At the r2SCAN level, rhombohedral InSi$_2$ in R$\bar{3}$m shows a resistivity times mean free path, ρλ (in the basal plane) of 19.31 10⁻¹⁶ Ω m² and a resistivity times mean free path, ρλ (along c) of 8.527 10⁻¹⁶ Ω m².
According to SOGGA, rhombohedral LaLuS$_2$ in R$\bar{3}$m has a resistivity times mean free path, ρλ (in the basal plane) of 14.03 10⁻¹⁶ Ω m² and a resistivity times mean free path, ρλ (along c) of 15.51 10⁻¹⁶ Ω m².
According to PBEsol, tetragonal Ir$_3$Pt in P4/mmm has a resistivity times mean free path, ρλ (in the basal plane) of 4.268 10⁻¹⁶ Ω m² and a resistivity times mean free path, ρλ (along c) of 6.225 10⁻¹⁶ Ω m².
According to PBEsol, RuIr2 in I4/mmm (on the lattice of RuPt2) has a resistivity times mean free path, ρλ (in the basal plane) of 4.276 10⁻¹⁶ Ω m² and a resistivity times mean free path, ρλ (along c) of 5.916 10⁻¹⁶ Ω m².
At the r2SCAN level, tetragonal CdNi$_2$Ga in P4/mmm (fixed MgNi$_2$Ga cell) shows a resistivity times mean free path, ρλ (in the basal plane) of 7.184 10⁻¹⁶ Ω m² and a resistivity times mean free path, ρλ (along c) of 8.411 10⁻¹⁶ Ω m².
At the PBEsol level, tetragonal PdGe in P4/nmm shows a resistivity times mean free path, ρλ (in the basal plane) of 18.72 10⁻¹⁶ Ω m² and a resistivity times mean free path, ρλ (along c) of 14.61 10⁻¹⁶ Ω m².
According to PBEsol, Nb2GaP in R-3m (on the lattice of Zr2GaP) has a resistivity times mean free path, ρλ (in the basal plane) of 11.95 10⁻¹⁶ Ω m² and a resistivity times mean free path, ρλ (along c) of 11.35 10⁻¹⁶ Ω m².
According to PBEsol, Sc2IrSn in P4/mmm has a resistivity times mean free path, ρλ (in the basal plane) of 19.98 10⁻¹⁶ Ω m², a resistivity times mean free path, ρλ (along c) of 11.53 10⁻¹⁶ Ω m², a Poisson's ratio (Hill average) of 0.322, a longitudinal speed of sound in a polycrystal of 4.256 km/s, a transverse speed of sound in a polycrystal of 2.182 km/s and an elastic Debye temperature of 271.9 K.
At the PBEsol level, Y2Ti2GeSi in P4mm shows a resistivity times mean free path, ρλ (in the basal plane) of 15.28 10⁻¹⁶ Ω m², a resistivity times mean free path, ρλ (along c) of 35.33 10⁻¹⁶ Ω m², a Poisson's ratio (Hill average) of 0.273, a longitudinal speed of sound in a polycrystal of 5.624 km/s, a transverse speed of sound in a polycrystal of 3.141 km/s and an elastic Debye temperature of 382.5 K.
At the PBEsol level, Ca2Cu3Sn in R-3m shows a resistivity times mean free path, ρλ (in the basal plane) of 16.31 10⁻¹⁶ Ω m², a resistivity times mean free path, ρλ (along c) of 10.94 10⁻¹⁶ Ω m², a Poisson's ratio (Hill average) of 0.283, a longitudinal speed of sound in a polycrystal of 4.505 km/s, a transverse speed of sound in a polycrystal of 2.478 km/s and an elastic Debye temperature of 309.7 K.
According to r2SCAN, tetragonal WMoPt$_2$ in P4/mmm has a resistivity times mean free path, ρλ (in the basal plane) of 7.120 10⁻¹⁶ Ω m² and a resistivity times mean free path, ρλ (along c) of 10.29 10⁻¹⁶ Ω m².
According to r2SCAN, tetragonal WRuIr$_2$ in I4/mmm has a resistivity times mean free path, ρλ (in the basal plane) of 9.807 10⁻¹⁶ Ω m² and a resistivity times mean free path, ρλ (along c) of 7.006 10⁻¹⁶ Ω m².
At the r2SCAN level, Sc2AgC in R-3m shows a resistivity times mean free path, ρλ (in the basal plane) of 11.16 10⁻¹⁶ Ω m² and a resistivity times mean free path, ρλ (along c) of 13.78 10⁻¹⁶ Ω m².
According to PBEsol, tetragonal Ti$_2$CuAl in P4/mmm has a resistivity times mean free path, ρλ (in the basal plane) of 6.151 10⁻¹⁶ Ω m² and a resistivity times mean free path, ρλ (along c) of 14.06 10⁻¹⁶ Ω m².
According to PBEsol, tetragonal LaPdZn$_2$Si in I4mm has a resistivity times mean free path, ρλ (in the basal plane) of 12.19 10⁻¹⁶ Ω m², a resistivity times mean free path, ρλ (along c) of 14.09 10⁻¹⁶ Ω m², a Poisson's ratio (Hill average) of 0.321, a longitudinal speed of sound in a polycrystal of 4.596 km/s, a transverse speed of sound in a polycrystal of 2.358 km/s and an elastic Debye temperature of 297.5 K.
According to PBEsol, MoTa2W3 in P-3m1 has a resistivity times mean free path, ρλ (in the basal plane) of 8.425 10⁻¹⁶ Ω m², a resistivity times mean free path, ρλ (along c) of 8.437 10⁻¹⁶ Ω m², a Poisson's ratio (Hill average) of 0.309, a longitudinal speed of sound in a polycrystal of 5.051 km/s, a transverse speed of sound in a polycrystal of 2.653 km/s and an elastic Debye temperature of 349.5 K.
According to r2SCAN, tetragonal NbMo$_2$Pt in P4/mmm has a resistivity times mean free path, ρλ (in the basal plane) of 6.041 10⁻¹⁶ Ω m² and a resistivity times mean free path, ρλ (along c) of 5.613 10⁻¹⁶ Ω m².
At the r2SCAN level, tetragonal Pd$_2$GaSi in P4/mmm shows a resistivity times mean free path, ρλ (in the basal plane) of 9.623 10⁻¹⁶ Ω m² and a resistivity times mean free path, ρλ (along c) of 12.19 10⁻¹⁶ Ω m².
According to PBEsol, L10 PtPd has a resistivity times mean free path, ρλ (in the basal plane) of 3.953 10⁻¹⁶ Ω m² and a resistivity times mean free path, ρλ (along c) of 4.232 10⁻¹⁶ Ω m².
According to PBEsol, tetragonal Ir$_2$PdGa$_3$ in P4/mmm has a resistivity times mean free path, ρλ (in the basal plane) of 14.37 10⁻¹⁶ Ω m², a resistivity times mean free path, ρλ (along c) of 11.04 10⁻¹⁶ Ω m², a Poisson's ratio (Hill average) of 0.366, a longitudinal speed of sound in a polycrystal of 4.577 km/s, a transverse speed of sound in a polycrystal of 2.105 km/s and an elastic Debye temperature of 293.1 K.
According to r2SCAN+rVV10, alpha-W (+1% strain applied along the [111] axis) has a resistivity times mean free path, ρλ (in the basal plane) of 8.635 10⁻¹⁶ Ω m², a resistivity times mean free path, ρλ (along c) of 8.719 10⁻¹⁶ Ω m², an energy relative to the unstrained cell of 1.340 meV/atom and a uniaxial stress, positive in tension of 3.071 GPa.
At the PBEsol level, rhombohedral Cu$_4$SiP in R$\bar{3}$m shows a resistivity times mean free path, ρλ (in the basal plane) of 7.309 10⁻¹⁶ Ω m², a resistivity times mean free path, ρλ (along c) of 8.463 10⁻¹⁶ Ω m², a Poisson's ratio (Hill average) of 0.360, a longitudinal speed of sound in a polycrystal of 5.454 km/s, a transverse speed of sound in a polycrystal of 2.550 km/s and an elastic Debye temperature of 360.1 K.
At the PBEsol level, hexagonal MoIr in P$\bar{6}$m2 shows a resistivity times mean free path, ρλ (in the basal plane) of 5.956 10⁻¹⁶ Ω m² and a resistivity times mean free path, ρλ (along c) of 5.649 10⁻¹⁶ Ω m².
At the LDA level, cubic NiSi$_2$ in Fm$\bar{3}$m (+1.2% equibiaxial strain in (111)) shows a resistivity times mean free path, ρλ (in the basal plane) of 11.86 10⁻¹⁶ Ω m², a resistivity times mean free path, ρλ (along c) of 13.24 10⁻¹⁶ Ω m², an energy relative to the unstrained cell of 3.307 meV/atom and a mean in-plane stress, positive in tension of 3.401 GPa.
At the PBEsol level, rhombohedral Sc$_2$OS in R$\bar{3}$m shows a resistivity times mean free path, ρλ (in the basal plane) of 47.38 10⁻¹⁶ Ω m², a Poisson's ratio (Hill average) of 0.243, a longitudinal speed of sound in a polycrystal of 7.819 km/s, a transverse speed of sound in a polycrystal of 4.558 km/s and an elastic Debye temperature of 627.7 K.
According to PBEsol, hexagonal ZrNi$_2$In$_3$ in P6/mmm has a resistivity times mean free path, ρλ (in the basal plane) of 14.45 10⁻¹⁶ Ω m², a resistivity times mean free path, ρλ (along c) of 17.04 10⁻¹⁶ Ω m², a Poisson's ratio (Hill average) of 0.303, a longitudinal speed of sound in a polycrystal of 4.731 km/s, a transverse speed of sound in a polycrystal of 2.517 km/s and an elastic Debye temperature of 319.2 K.
At the r2SCAN level, tetragonal HfRhNiZn in I$\bar{4}$m2 shows a resistivity times mean free path, ρλ (in the basal plane) of 42.55 10⁻¹⁶ Ω m² and a resistivity times mean free path, ρλ (along c) of 5.781 10⁻¹⁶ Ω m².
At the r2SCAN level, rhombohedral ZrRuSi$_2$ in R$\bar{3}$m (fixed ZrCoSi$_2$ cell) shows a resistivity times mean free path, ρλ (in the basal plane) of 11.30 10⁻¹⁶ Ω m² and a resistivity times mean free path, ρλ (along c) of 19.77 10⁻¹⁶ Ω m².
According to r2SCAN, tetragonal Ti$_2$InZn in P4/mmm has a resistivity times mean free path, ρλ (in the basal plane) of 9.199 10⁻¹⁶ Ω m² and a resistivity times mean free path, ρλ (along c) of 20.38 10⁻¹⁶ Ω m².
According to PBEsol, tetragonal Rh$_2$Cu in I4/mmm (fixed Au$_2$Cu cell) has a resistivity times mean free path, ρλ (in the basal plane) of 5.929 10⁻¹⁶ Ω m² and a resistivity times mean free path, ρλ (along c) of 8.248 10⁻¹⁶ Ω m².
According to r2SCAN, tetragonal ScNi$_2$Al in P4/mmm has a resistivity times mean free path, ρλ (in the basal plane) of 9.123 10⁻¹⁶ Ω m² and a resistivity times mean free path, ρλ (along c) of 7.065 10⁻¹⁶ Ω m².
At the LDA (VWN) level, hexagonal BaSnTe in P$\bar{6}$m2 shows a resistivity times mean free path, ρλ (in the basal plane) of 21.68 10⁻¹⁶ Ω m² and a resistivity times mean free path, ρλ (along c) of 17.61 10⁻¹⁶ Ω m².